Simulation summary

cubic TaNbAl₄ (space group F4̄3m) by OFR2 -> ΔE_f -0.25 eV per atom
tetragonal CuGa₃As₂Se₂ (space group P4̄m2) by r²SCAN -> ΔE_f -0.51 eV per atom
tetragonal KLiZnS₂ (space group I4̄m2) by PET-OMat-S (machine-learned potential) -> ΔE_f -1.14 eV per atom
Ag2HgSiS3Te (space group Cm) by mBEEF -> ΔE_f -0.33 eV per atom
trigonal Na₂Mg₂Si₂O₇ (space group P3̄1m) by r²SCAN -> ΔE_f -2.85 eV per atom
AgAuSn8 (space group C222) by vdW-DF-cx (remark: doubtful: it includes the strain energy of another functional's geometry) -> ΔE_f -0.08 eV per atom
tetragonal BaEu₄Cd (space group P4/mmm) by HSE (remark: doubtful: it relaxed to a cell whose proportions differ from the given one's by over 8%) -> ΔE_f -0.10 eV per atom
orthorhombic Ag₂In (space group Pmmn) by AM05+SOC (remark: doubtful: it includes the strain energy of another functional's geometry) -> ΔE_f -0.04 eV per atom
trigonal RbCdSbF₆ (space group P312) by r2SCAN+D3(BJ)-ATM (remark: doubtful: it includes the strain energy of another functional's geometry) -> ΔE_f -2.52 eV per atom
orthorhombic ScPdZn (space group Cmcm) by HSE (remark: doubtful: it includes the strain energy of another functional's geometry) -> ΔE_f -0.83 eV per atom
orthorhombic Li₂TiSe₃ (space group Imm2) by r²SCAN -> ΔE_f -1.29 eV per atom
cubic Au₃AsSe₄ (space group P4̄3m) by SCAN -> ΔE_f 0.12 eV per atom
orthorhombic Zn₂ZrO₄ (space group Imma) by LDA (remark: doubtful: it includes the strain energy of another functional's geometry) -> ΔE_f -2.50 eV per atom
monoclinic Au₂Ag₈InSn (space group Cm) by N12 -> ΔE_f -0.05 eV per atom
hexagonal CsY₂TlSe₄ (space group P6̄m2) by GGA-PBEsol -> ΔE_f -1.57 eV per atom
orthorhombic Ta₂WAl₉ (space group Fmmm) by optB88-vdW -> ΔE_f -0.26 eV per atom